{"compound": "Si(110), with one H on each top Si atom", "system": "etch step (*Si)(*SiH)2SiH + CF3(g) → (*Si)(*SiH)2Si• + CHF3(g) (CF3• taking H), 1.25 nm² cell", "method": "r2SCAN+rVV10", "remark": "not checked against measurements", "adsorption energy before reaction (negative if bound) [eV]": -0.18, "reaction energy (from the separated reactants to the separated products) [eV]": -1.15, "reaction energy (from the separated reactants to the adsorbed products, before desorption) [eV]": -1.30, "desorption energy of the gaseous product [eV]": 0.16}
{"compound": "amorphous SiO2 (4.1 F nm⁻²)", "system": "etch step (*O)2SiF2 + F(g) → (*O)SiF3 + *O• (F• breaking the Si-O back bond, from the Si side), Si site, starting bonds (Å): F 1.56, F 1.58, O 1.60, O 1.61, cell 1.45 nm²", "method": "r2SCAN+rVV10", "remark": "not checked against measurements; one patch of a glass that a learned potential made; one site of one small amorphous model; the surface is metastable, as it has a lower form", "adsorption energy before reaction (negative if bound) [eV]": -0.11, "reaction energy (from the separated reactants to the product) [eV]": -0.87}